Calculated properties

K2PdP2 [Cmcm], (110) surface
functional: r2SCAN+rVV10
work function φ: 1.85 eV

BaAuScTe3 [Cmcm]
functional: DFT (r2SCAN)
V/N: 30.7 A^3/atom

IrYSr2O6(11-1) slab [P2_1/c, no. 14]
functional: DFT (r2SCAN)
E_surf: 1.24 J m⁻²

Ni5O4S [P6_3/mmc, no. 194]
functional: hybrid DFT (HSE06)
calculated band gap: 2.85 eV

Nb2BaKO6(110) slab [Fm-3m, no. 225]
functional: DFT (r2SCAN)
work function φ: 3.33 eV

CuPrCsTe3 [Cmcm, no. 63]
functional: optB86b-vdW
V/N: 35.7 A^3/atom

In2Hg3 [I-43d, no. 220]
functional: DFT (PBEsol)
ΔEf: 0.06 eV per atom

Li8Mg4Hg3ZnP8 [P-4m2]
functional: DFT (r2SCAN)
V/N: 18.0 A^3/atom

Rb2CdZn2GeTe6 [C2/c], temperature: 300
functional: DFT (r2SCAN)
c-axis lattice thermal conductivity at room temperature from the Boltzmann transport equation with r2SCAN: 0.21 W/mK

Ag5Mn4Ga5CrTe15 [Cm]
functional: hybrid DFT (HSE06)
V/N: 31.4 A^3/atom

matlockite-type PbBrF
functional: DFT (r2SCAN)
calculated density: 7.52 g/cc
E_hull (compound itself excluded from the hull): -34 meV atom⁻¹
cohesive energy of the solid: 3.54 eV per atom

FeAl(BO3)2 [R-3]
functional: r2SCAN+U
bulk modulus K: 211 GPa

Ti3W2O12 [Pbcn]
functional: hybrid DFT (HSE06)
calculated minimum direct band gap: 3.85 eV

SnCuNiMg2Sb [R3m, no. 160]
functional: r2SCAN+rVV10
calculated band gap: 0.00 eV

TiCrBiPbO6 [R3, no. 146]
functional: r2SCAN+U
bulk modulus K: 150 GPa

Pd6ZrY(113) slab [P4/mmm, no. 123]
functional: DFT (r2SCAN)
work function φ: 4.15 eV